Q: What does r²SCAN+rVV10 give for C4H24B2MgN4 (P21212)?
A: The gap slope with pressure is 198 meV/GPa, the calculated gap slope with log volume is -3.20 eV, the calculated least direct gap slope with log volume is -3.24 eV and the hydrostatic bulk modulus is 16.1 GPa.

Q: What does r2SCAN give for BiPtF7 (P21/c)?
A: The gap slope with pressure is 23.8 meV/GPa, the calculated gap slope with log volume is -1.08 eV, the calculated least direct gap slope with log volume is -2.56 eV and the hydrostatic bulk modulus is 45.5 GPa.

Task: estimate the r²SCAN+U result for Fe(SeO₄)F (C2/c).
Answer: gap slope with pressure 7.5 meV/GPa, calculated gap slope with log volume -0.35 eV, calculated least direct gap slope with log volume -0.35 eV, log moment slope with log volume 0.01 and hydrostatic bulk modulus 47.6 GPa

Task: estimate the r2SCAN result for HgBeSe2 (P-4m2).
Answer: gap slope with pressure 37.3 meV/GPa, calculated gap slope with log volume -2.33 eV, calculated least direct gap slope with log volume -2.33 eV and hydrostatic bulk modulus 62.6 GPa